Computed values

According to HSE06 hybrid DFT, SrMnF6 (P312) (same cell size and shape as CaMnF6) has a computed band gap of 5.54 eV.
According to SCAN0, CsRb2MnO4 (I-42m) has a computed band gap of 5.02 eV.
According to DD-r2SCANH, CH3GeNO (Pnma) (under 2 GPa) has a computed band gap of 8.43 eV.
According to r2SCAN+D3(BJ), C14H18Au2Cl4N2 (C2/m) has a computed band gap of 1.51 eV.
At the DFT-LDA level, MgSn3O4 (P4mm) (at 0.5 GPa) shows a computed band gap of 0.96 eV.
According to SCAN, Mg4Pt2Ag (R-3m) (-1.6% biaxial strain in the (0001) plane) has a computed band gap of 0.00 eV.
At the OFR2 level, CoNi2InSb (P-6m2) (+1.5% uniaxial strain along [1-100], other dimensions held) shows a computed band gap of 0.00 eV.
According to HSE06 hybrid DFT, RhPt2Cu4Ni (I4/mmm) (-1% biaxial strain in the (001) plane) has a computed band gap of 0.00 eV.
According to BLYP, Cs2IrCl2Br4 (I4/mmm) has a computed band gap of 0.00 eV.
At the r2SCAN meta-GGA level, WCrSi4C6 (P3m1) ((0001) in-plane biaxial strain of +2.4%) shows a computed band gap of 0.00 eV.
At the DFT (PBEsol) level, ZrRuCo4 (F-43m) ((001) in-plane biaxial strain of -1%) shows a computed band gap of 0.00 eV.
According to DFT-LDA, C3Cl3N3 (C2/c) (under 8 GPa) has a computed band gap of 2.95 eV.
At the AM05 level, Cr2Te3 (chromium(III) telluride) (R-3) shows a computed band gap of 0.00 eV.
According to DFT (PBEsol), La3ScAl5Ga6 (F222) has a computed band gap of 0.00 eV.
At the HSE06 hybrid DFT level, UIrAl (P-62m) shows a computed band gap of 0.00 eV.
At the TM level, Ru3Ir (Immm) shows a computed band gap of 0.00 eV.
According to HSE06 hybrid DFT, NaLi2Rh3S6 (R-3) has a computed band gap of 2.11 eV.
At the PBEsol+DMFT level, MoRu4Cu (I422) shows a computed band gap of 0.00 eV.
At the DFT (PBEsol) level, Sc6CSb (R-3) shows a computed band gap of 0.00 eV.
At the MS1 level, ordered PbS0.25Se0.5Te0.25 (F222) ((110) in-plane biaxial strain of -1.5%) (remark: doubtful: the gap is so narrow that the bands may be crossed or inverted) shows a computed band gap of 0.12 eV.
At the HSE06 hybrid DFT level, RuNi2Pt2Pd (P4/mmm) ((001) in-plane biaxial strain of -2%) shows a computed band gap of 0.00 eV.
At the HSE06 hybrid DFT level, ordered W0.75Mo0.25O3 (I4mm) ((110) in-plane biaxial strain of -1%) shows a computed band gap of 1.47 eV.
According to optB88-vdW, TaNiGe (P4/nmm) has a computed band gap of 0.00 eV.
According to MS-PBEl, Sr4Sc2C (I4_1/amd) has a computed band gap of 0.00 eV.